DFT results

amorphous InGaZnO4, O atom (bonded to 1 In, 1 Ga and 2 Zn; 3.98 Å from the defect) at an O vacancy holding one H (charge +1; as H on metal; the missing O was bonded to 2 Ga and 1 Zn; nearest metals Ga at 1.8 Å, Zn at 2.0 Å, Ga at 2.8 Å, Zn at 3.2 Å and In at 3.3 Å) by LAK on r²SCAN geometries (remark: such values missed their lab check; a learned potential made the glass) → quadrupole coupling C_Q of ¹⁷O 2.42 MHz